First-principles data

Calculations on Mn4Rh4Bi3Sb in P-43m with HSE06 yield a N(E) within ~0.4 eV of E_F of 0.523 states/eV per atom, a near-E_F spin polarization of -4.57 %, a highest zone-center phonon frequency of the computed cell of 186.8 cm⁻¹, a maximum atom-resolved spin moment of 4.460 Bohr magnetons and a ΔE_mix vs. F-43m MnRhSb and F-43m MnRhBi of 1.150 meV per atom.

Calculations on LaNi2Ga2 in I4/mmm with r²SCAN yield a lowest zone-centre optic mode frequency (negative when imaginary) of 58.37 cm⁻¹.

With r²SCAN, we obtain for 2H-barium nickelate (-0.75% biaxial strain in the (10-10) plane) a lowest zone-centre optic mode frequency (negative when imaginary) of 42.36 cm⁻¹, an orientationally averaged electronic relative permittivity ε_r,∞ of 5.564 and a static refractive index n(0) averaged over directions of 2.359.

With HISS, we obtain for TaTiCo4Al4 in Cmmm a computed electronic band gap of 0.00 eV.

Calculations on Al3GaO6 in Pc (-2% uniaxial strain along [010]) with PBEsol yield a volume per atom of 8.5 Å^3/atom.

With MS1, we obtain for InAl2PAs2 in Imm2 (at 1 GPa) a computed E_g^dir of 2.139 eV.

Calculations on RuPt5 in Cmmm (on the lattice of RuIr5) with r²SCAN (remark: without LO-TO splitting) yield a highest phonon wavenumber at q = 0 (without LO–TO splitting) of 229 cm⁻¹.

With r²SCAN, we obtain for BiNbO4 (bismuth niobate) in Cmc21 a lowest zone-centre optic mode frequency (negative when imaginary) of -114.7 cm⁻¹, an orientationally averaged electronic relative permittivity ε_r,∞ of 5.902 and a static refractive index n(0) averaged over directions of 2.429.